According to PBEsol, CsCl-type CuSc has an electron-phonon coupling strength λ of 0.422 and a conduction-electron mean free path at room temperature of 4.642 nm.